Simulation summary

Compound & Symmetry & System & Functional & Remark & Result \\
\hline
AgCrS$_{2}$ (silver chromium disulfide) & #160 & neutral sulfur vacancy (6-fold site), 28-atom host supercell & DFT (PBEsol) & - & total spin moment per cell 21 μ_B; largest local spin magnetic moment μ$_{spin}$ 2.902 μ_B \\
HAlO$_{2}$ & #36 & neutral aluminum vacancy, 32-atom host supercell & vdW-DF-C09 & - & total spin moment per cell 3 μ_B; largest local spin magnetic moment μ$_{spin}$ 0.418 μ_B \\
Ge3Si3N8 & R3 & Ga substituting for Ge, 1 in 6 & DFT (r2SCAN) & - & total spin moment per cell 0.999 μ_B; largest local spin magnetic moment μ$_{spin}$ 0.126 μ_B \\
Cs2CuNbSe4 & Fddd & Zn substituting for Cu, 25% Zn & DFT (r2SCAN) & - & total spin moment per cell 1 μ_B; largest local spin magnetic moment μ$_{spin}$ 0.311 μ_B \\
SnGe$_{2}$O$_{6}$ & #15 & bismuth at the tin position, 1 in every 4 substituted & r²SCAN+D3(BJ) & - & total spin moment per cell 1 μ_B; largest local spin magnetic moment μ$_{spin}$ 0.185 μ_B \\
ordered W$_{0.5}$Mo$_{0.5}$Se$_{2}$ & #164 & indium at the molybdenum position, 1 in every 6 substituted & DFT (LDA) & doubtful & total spin moment per cell 0.384 μ_B; largest local spin magnetic moment μ$_{spin}$ 0.100 μ_B \\
CdNiTiTe$_{4}$ & - & neutral cadmium vacancy in a sheet, 28-atom host supercell & DFT (LDA) & doubtful & total spin moment per cell 0.040 μ_B \\
Li$_{4}$AlTaO$_{6}$ & #38 & neutral aluminum antisite on the lithium site (5-fold site), 36-atom host supercell & DFT (PBEsol) & doubtful: the moment doesn't fit the electron count, so bands are partly filled on this k-mesh & total spin moment per cell 1.007 μ_B; largest local spin magnetic moment μ$_{spin}$ 0.526 μ_B \\
ordered Cd$_{0.5}$Zn$_{0.5}$PS$_{3}$ & #5 & neutral phosphorus vacancy, 30-atom host supercell & PBE+D3(BJ) & - & total spin moment per cell 1 μ_B; largest local spin magnetic moment μ$_{spin}$ 0.360 μ_B \\
TiSiC$_{2}$ & #160 & indium at the silicon position, 1 in every 7 substituted & DFT (LDA) & doubtful & total spin moment per cell 0.000 μ_B; largest local spin magnetic moment μ$_{spin}$ 0.000 μ_B \\
BeCd$_{3}$S$_{2}$Se$_{2}$ & #156 & neutral cadmium vacancy (next to 4 Se), 32-atom host supercell & DFT (r2SCAN) & doubtful: the moment doesn't fit the electron count, so bands are partly filled on this k-mesh & total spin moment per cell 1.557 μ_B; largest local spin magnetic moment μ$_{spin}$ 0.426 μ_B \\
ordered Hf$_{0.75}$Ti$_{0.25}$O$_{2}$ & #121 & neutral hydrogen in an interstitial position, 24-atom host supercell & DFT (PBE) & - & total spin moment per cell 1 μ_B; largest local spin magnetic moment μ$_{spin}$ 0.362 μ_B \\
C (carbon) & #69 & neutral interstitial carbon, 24-atom host supercell & DFT (LDA) & doubtful: the moment doesn't fit the electron count, so bands are partly filled on this k-mesh & total spin moment per cell 0.550 μ_B; largest local spin magnetic moment μ$_{spin}$ 0.036 μ_B \\
ordered Mg$_{0.5}$Cd$_{0.5}$Te & #160 & gallium at the magnesium position, biaxially strained by +0.75% in the (0001) plane ({111} in cubic notation), substituted fraction 1/7 & mBJ & - & total spin moment per cell 0.937 μ_B; largest local spin magnetic moment μ$_{spin}$ 0.252 μ_B \\
ordered Cd$_{0.5}$Zn$_{0.5}$O & #25 & neutral zinc vacancy, biaxial ε$_{∥}$ = +1%, (100) plane in the ordered lattice's basis, cell size 32 atoms & DFT (PBEsol) & doubtful: the moment doesn't fit the electron count, so bands are partly filled on this k-mesh & total spin moment per cell 1.63 μ_B; largest local spin magnetic moment μ$_{spin}$ 0.177 μ_B \\
alpha-NaH$_{2}$N & #70 & neutral hydrogen vacancy, 32-atom host supercell & DFT (PBEsol) & - & total spin moment per cell 1 μ_B; largest local spin magnetic moment μ$_{spin}$ 0.566 μ_B \\
ordered AlP$_{0.2}$As$_{0.8}$ & #160 & neutral arsenic antisite on the aluminum site (site 2 of 5), 40-atom host supercell & DFT (PBEsol) & doubtful & total spin moment per cell 0.189 μ_B; largest local spin magnetic moment μ$_{spin}$ 0.018 μ_B \\
FeSi-type OsSi & P213 & Co substituting for Os, 25% Co & DFT (PBEsol) & - & total spin moment per cell 0.996 μ_B; largest local spin magnetic moment μ$_{spin}$ 0.630 μ_B \\
rock-salt ScN & Fm-3m & neutral Sc vacancy, 32-atom cell & DFT (PBE) & - & total spin moment per cell 1.016 μ_B; largest local spin magnetic moment μ$_{spin}$ 0.102 μ_B \\
ScInO$_{3}$ & #161 & zinc at the indium position, 1 in every 8 substituted & LAK & - & total spin moment per cell 1 μ_B; largest local spin magnetic moment μ$_{spin}$ 0.109 μ_B \\
BN (boron nitride) & #187 & neutral boron vacancy (site 2 of 2), 36-atom host supercell & B3LYP & doubtful & total spin moment per cell 0.497 μ_B; largest local spin magnetic moment μ$_{spin}$ 0.056 μ_B \\
ordered In$_{0.25}$Ga$_{0.75}$N & #186 & neutral interstitial nitrogen, 48-atom host supercell & DFT (r2SCAN) & - & total spin moment per cell 1 μ_B; largest local spin magnetic moment μ$_{spin}$ 0.248 μ_B \\
ordered W$_{0.5}$Mo$_{0.5}$S$_{0.5}$Se$_{1.5}$ & #156 & neutral molybdenum antisite on the sulfur site, 24-atom host supercell & rev-vdW-DF2 & - & total spin moment per cell 2 μ_B; largest local spin magnetic moment μ$_{spin}$ 1.568 μ_B \\
In$_{4}$Ga$_{2}$P$_{3}$Sb$_{3}$ & #25 & germanium at the antimony position (site 1 of 3), 1 in every 6 substituted & DFT (PBEsol) & doubtful & total spin moment per cell 0.209 μ_B; largest local spin magnetic moment μ$_{spin}$ 0.042 μ_B \\